Calculated properties

cubic In2O3, vacancy-Mg pair (V_O–Mg_In), q = +2, S = 1/2, 6-fold coordinated In site with a mean O–In distance of 2.19 Å, approximate C1 symmetry / HSE06 / total net spin on indium atoms -0.02 electrons / total net spin on magnesium atoms -0.01 electrons / total net spin on oxygen atoms 1.03 electrons